Simulation summary

| formula | symmetry | method | result | experiment |
|---|---|---|---|---|
| Sc₄AuGa₁₂ intermetallic | Im-3m | DFT-r2SCAN | elastic stiffness C11 150 GPa; elastic stiffness C12 60.9 GPa; elastic stiffness C44 45.1 GPa | - |
| Y2Rh2Sn | C2/c | DFT-r2SCAN | elastic stiffness C44 28.4 GPa; elastic stiffness C55 33.7 GPa; elastic stiffness C66 46.7 GPa; elastic stiffness C15 -15.5 GPa; elastic stiffness C25 5.1 GPa; elastic stiffness C35 -2.6 GPa | - |
| iridium copper boride (IrCuB) | Fdd2 | DFT-r2SCAN | elastic stiffness C44 42.5 GPa; elastic stiffness C55 115 GPa; elastic stiffness C66 67.6 GPa | - |
| strontium bismuth vanadium oxide (SrBiVO₅) | P-1 | DFT-r2SCAN | elastic stiffness C45 18.8 GPa; elastic stiffness C46 4.5 GPa; elastic stiffness C56 6.9 GPa | - |
| NaCl-type SrO | - | DFT-r2SCAN | elastic stiffness C11 184 GPa; elastic stiffness C12 48.9 GPa; elastic stiffness C44 55.4 GPa | C11 = 170 GPa (rocksalt), C12 = 45 GPa (NaCl type, single crystal, 298 K, adiabatic), C44 = 59 GPa (cubic, single crystal, 300 K) |
| Ti₂V₃Mn intermetallic | R-3m | DFT-r2SCAN | elastic stiffness C11 251 GPa; elastic stiffness C12 140 GPa; elastic stiffness C13 134 GPa; elastic stiffness C33 286 GPa; elastic stiffness C44 50.3 GPa; elastic stiffness C14 10.8 GPa | - |
| RuB4 | Pmmn | DFT-r2SCAN | elastic stiffness C11 568 GPa; elastic stiffness C12 118 GPa; elastic stiffness C13 44.4 GPa; elastic stiffness C22 597 GPa; elastic stiffness C23 227 GPa; elastic stiffness C33 603 GPa | - |
| iron niobium telluride (FeNbTe₃) | P2₁/m | r2SCAN+rVV10 | elastic stiffness C44 27.0 GPa; elastic stiffness C55 19.9 GPa; elastic stiffness C66 15.3 GPa; elastic stiffness C15 -3.9 GPa; elastic stiffness C25 -1.3 GPa; elastic stiffness C35 -18.2 GPa | - |